{"compound": "single Pt atom adsorbed on the H-passivated Ge(100)-2×1 surface with one H per dimer atom", "method": "r2SCAN+rVV10", "remark": "a lower site may have been missed; the adatom is metastable, as it's lower once it enters or rearranges the surface; it has partly or wholly broken a bond of the surface", "distance to the nearest H atom (at its lowest site) [Å]": 1.57, "height above the clean surface's outermost atom (at its lowest site) [Å]": -1.14, "Bader charge (at its lowest site) [e]": -0.59, "magnitude of its Hirshfeld spin moment (at its lowest site) [μB]": 0.00}